Calculated properties

Stillinger-Weber (force field) predicts that Hg3ZnS2Te2 in P3m1 has a Hill shear modulus of 18.58 GPa, a polycrystalline Young's modulus (Hill) of 50.14 GPa, a stiffness matrix element C11 of 77.02 GPa, a stiffness matrix element C12 of 43.15 GPa, a stiffness matrix element C13 of 42.05 GPa and a stiffness matrix element C33 of 91.91 GPa.